Computed values

Task: estimate the r²SCAN+rVV10 result for C8HCsN4O2 (P-1).
Answer: hole mass (along a) 1.2 m_e, hole mass (at 11° from b) 13 m_e and hole mass (normal to the ab plane) 31 m_e

Task: estimate the r²SCAN+U result for monoclinic Ag₂Co₂GeO₆ (C2/m, monoclinic).
Answer: hole mass (at 5° from c) 1.1 m_e, hole mass (along b) 3.5 m_e and hole mass (at 5° from the normal to the bc plane) 9.6 m_e

Q: What does r²SCAN+U+rVV10 give for rhombohedral Co₃MnO₈ (R3̄m, rhombohedral)?
A: The hole mass (in the ab plane) is 3.0 m_e and the hole mass (along c) is 1.9 m_e.

Q: What does r²SCAN+U give for monoclinic Fe₂K₂O₅Rb₄ (C2/m, monoclinic)?
A: The hole mass (at 15° from the normal to the bc plane) is 27 m_e.

Q: What does DFT (r2SCAN) give for monoclinic Cd₂CsK₃Sn₂ (Pm, monoclinic)?
A: The hole mass (at 20° from c) is 0.69 m_e, the hole mass (along b) is 1.8 m_e and the hole mass (at 20° from the normal to the bc plane) is 5.0 m_e.

Task: estimate the r²SCAN+rVV10 result for Sr2P2S6·10H2O (P-1).
Answer: hole mass (at 4° from b) 17 m_e

Task: estimate the r²SCAN+rVV10 result for monoclinic I₆KNp (C2/m, monoclinic).
Answer: hole mass (along b) 0.67 m_e, hole mass (at 3° from c) 1.6 m_e and hole mass (at 3° from the normal to the bc plane) 32 m_e

Q: What does r²SCAN+rVV10 give for monoclinic AsP₅ (Cm, monoclinic)?
A: The hole mass (at 6° from the normal to the ab plane) is 0.22 m_e, the hole mass (at 6° from a) is 0.50 m_e and the hole mass (along b) is 1.6 m_e.

Task: estimate the r²SCAN+U result for orthorhombic FeO₃Tm.
Answer: hole mass (along a) 2.4 m_e, hole mass (along c) 2.7 m_e and hole mass (along b) 7.7 m_e

Task: estimate the DFT (r2SCAN) result for tetragonal AuNpO₆Rb₂ (I4/mmm, tetragonal).
Answer: hole mass (in the ab plane) 0.81 m_e

Q: What does r²SCAN+rVV10 give for triclinic C₁₄H₁₂O₄ (P1̄, triclinic)?
A: The hole mass (at 8° from [111]) is 3.3 m_e, the hole mass (at 11° from a) is 14 m_e and the hole mass (at 20° from [01−1]) is 19 m_e.

Q: What does r²SCAN+rVV10 give for monoclinic MgBr₂·9H₂O (C2/c, monoclinic)?
A: The hole mass (along b) is 28 m_e and the hole mass (at 4° from a) is 48 m_e.

Task: estimate the DFT (r2SCAN) result for rhombohedral MgMnS₈Sc₄ (R3m, rhombohedral).
Answer: hole mass (in the ab plane) 11 m_e and hole mass (along c) 37 m_e

Task: estimate the DFT (r2SCAN) result for RbAlF4 (P4/mbm).
Answer: hole mass (in the ab plane) 5.0 m_e and hole mass (along c) 5.7 m_e

Q: What does r²SCAN+U+rVV10 give for orthorhombic BrCl₃MnTl₂ (Immm, orthorhombic)?
A: The hole mass (along c) is 1.6 m_e, the hole mass (along b) is 3.4 m_e and the hole mass (along a) is 4.1 m_e.

Task: estimate the r²SCAN+U+rVV10 result for rhombohedral Cl₈Co₂KSb (R3̄, rhombohedral).
Answer: hole mass (in the ab plane) 6.8 m_e and hole mass (along c) 8.3 m_e